First-principles data

When electrons in the conduction band of cubic ordered Cd0.125Zn0.875Se (F-43m, no. 216) is calculated with PBEsol on HSE06 bands, the drift mobility at 300 K is 760 cm²/(V s), the weighted mobility at 300 K is 36 cm²/(V s), the diffusion coefficient at 300 K is 20 cm²/s, the momentum relaxation time at 300 K is 60 fs, the acoustic branches share of resistance to nearest 5 percent is 0.00 and the conductivity mass at 300 K is 0.14 m_e.
We ran PBEsol on HSE06 bands on electrons in the conduction band of chalcopyrite AgAlS2 and found that its drift mobility at 300 K (a) is 320 cm²/(V s) and its drift mobility at 300 K (c) is 340 cm²/(V s).
We ran PBEsol on HSE06 bands on electrons in the conduction band of tetragonal AgCd2GaSe4 (I-42m, no. 121) and found that its drift mobility at 300 K is 1100 cm²/(V s), its weighted mobility at 300 K is 45 cm²/(V s), its diffusion coefficient at 300 K is 28 cm²/s, its momentum relaxation time at 300 K is 80 fs, its acoustic branches share of resistance to nearest 5 percent is 0.00 and its conductivity mass at 300 K is 0.13 m_e.
When electrons in the conduction band of chalcopyrite-type CuPN2 is calculated with PBEsol on HSE06 bands + SOC, the drift mobility at 300 K is 700 cm²/(V s), the weighted mobility at 300 K is 170 cm²/(V s), the diffusion coefficient at 300 K is 18 cm²/s, the momentum relaxation time at 300 K is 160 fs, the acoustic branches share of resistance to nearest 5 percent is 5 and the conductivity mass at 300 K is 0.39 m_e.
When electrons in the conduction band of delafossite AgAlO2 (R-3m, no. 166) is calculated with PBEsol on HSE06 bands, the drift mobility at 300 K (a) is 82 cm²/(V s) and the drift mobility at 300 K (c) is 240 cm²/(V s).
We ran PBEsol on HSE06 bands on electrons in the conduction band of orthorhombic MgSiN2 and found that its drift mobility at 300 K is 310 cm²/(V s), its weighted mobility at 300 K is 69 cm²/(V s), its diffusion coefficient at 300 K is 8.0 cm²/s, its momentum relaxation time at 300 K is 66 fs, its acoustic branches share of resistance to nearest 5 percent is 35 and its conductivity mass at 300 K is 0.37 m_e.
When electrons in the conduction band of wurtzite CdTe is calculated with PBEsol on HSE06 bands + SOC, the drift mobility at 300 K (a) is 1500 cm²/(V s) and the drift mobility at 300 K (c) is 1500 cm²/(V s).
We ran PBEsol on HSE06 bands on electrons in rock-salt MgSe (Fm-3m) and found that its drift mobility at 300 K is 170 cm²/(V s), its weighted mobility at 300 K is 80 cm²/(V s), its diffusion coefficient at 300 K is 4.4 cm²/s, its momentum relaxation time at 300 K is 28 fs, its acoustic branches share of resistance to nearest 5 percent is 0.00 and its conductivity mass at 300 K is 0.30 m_e.
We ran PBEsol on HSE06 bands + SOC on p-type transport in wurtzite BeO (P63mc, no. 186) (remark: Along at least one direction, the mobility isn't converged; The power factor isn't converged with the carriers' mesh of wavevectors) and found that its drift mobility at 300 K (a) is 57 cm²/(V s) and its drift mobility at 300 K (c) is 160 cm²/(V s).
When p-type transport in diamond (C) is calculated with PBEsol on HSE06 bands + SOC, the drift mobility at 300 K is 2500 cm²/(V s), the weighted mobility at 300 K is 3100 cm²/(V s), the diffusion coefficient at 300 K is 65 cm²/s, the momentum relaxation time at 300 K is 720 fs, the acoustic branches share of resistance to nearest 5 percent is 80 and the conductivity mass at 300 K is 0.51 m_e.
When p-type transport in rocksalt MgS (Fm-3m, no. 225) is calculated with PBEsol on HSE06 bands + SOC (remark: The power factor isn't converged with the carriers' mesh of wavevectors), the drift mobility at 300 K is 17 cm²/(V s), the weighted mobility at 300 K is 54 cm²/(V s), the diffusion coefficient at 300 K is 0.44 cm²/s, the momentum relaxation time at 300 K is 11 fs, the acoustic branches share of resistance to nearest 5 percent is 15 and the conductivity mass at 300 K is 1.2 m_e.
We ran PBEsol on HSE06 bands + SOC on p-type transport in 1T-ZrSe2 (P-3m1, no. 164) and found that its drift mobility at 300 K (a) is 71 cm²/(V s) and its drift mobility at 300 K (c) is 95 cm²/(V s).
When p-type transport in tetragonal Ga2Te5 (I4/m, no. 87) is calculated with PBEsol on HSE06 bands + SOC (remark: The mobility isn't shown to be converged with the carriers' mesh of wavevectors), the drift mobility at 300 K (a) is 62 cm²/(V s) and the drift mobility at 300 K (c) is 16 cm²/(V s).
When p-type transport in orthorhombic InAl2N3 (Cmc21, no. 36) is calculated with PBEsol on HSE06 bands + SOC (remark: Along at least one direction, the mobility isn't converged), the drift mobility at 300 K is 21 cm²/(V s), the weighted mobility at 300 K is 63 cm²/(V s), the diffusion coefficient at 300 K is 0.54 cm²/s, the momentum relaxation time at 300 K is 24 fs, the conductivity mass at 300 K is 2.0 m_e and the density of states mass of all valleys at 300 K is 2.1 m_e.
When p-type transport in tetragonal YVO4 (I41/amd, no. 141) is calculated with PBEsol on HSE06 bands (remark: At their thermal speed the carriers would travel less than 0.5 nm between collisions, so transport in bands, which the calculation assumes, doesn't hold), the drift mobility at 300 K (a) is 3.5 cm²/(V s) and the drift mobility at 300 K (c) is 1.5 cm²/(V s).
We ran PBEsol on HSE06 bands on electrons in the conduction band of 4H-SiC (P63mc, no. 186) (remark: The power factor isn't converged with the carriers' mesh of wavevectors) and found that its drift mobility at 300 K (a) is 1300 cm²/(V s) and its drift mobility at 300 K (c) is 1400 cm²/(V s).
When p-type transport in orthorhombic SnSe (Pnma, no. 62) is calculated with PBEsol on HSE06 bands + SOC (remark: The mobility isn't shown to be converged with the carriers' mesh of wavevectors; Its two meshes differ by a factor of 1.5 or more, so the mobility and what follows from it may be far off), the drift mobility at 300 K is 150 cm²/(V s), the weighted mobility at 300 K is 150 cm²/(V s), the diffusion coefficient at 300 K is 3.9 cm²/s, the momentum relaxation time at 300 K is 29 fs, the conductivity mass at 300 K is 0.33 m_e and the density of states mass of all valleys at 300 K is 0.99 m_e.